Calculated properties

When a defect pair of Ta replacing Hf and Al replacing Hf in polar orthorhombic hafnium oxide (space group Pca2₁, #29) (charge +1, spin 1/2, about C1 symmetry, nucleus: O with 3 Hf at 2.02 to 2.22 Å, 2.68 Å from the atom with the most spin) is calculated with PBEsol on HSE06 geometries (remark: the electron may be partly the host's own), the ¹⁷O isotropic hyperfine coupling constant is -7.67 MHz, the anisotropic ¹⁷O hyperfine coupling constant b (A∥ = a + 2b) is -13.2 MHz, the CQ(¹⁷O) is 1.71 MHz and the atomic spin population (Voronoi partitioning) is 0.083 electrons.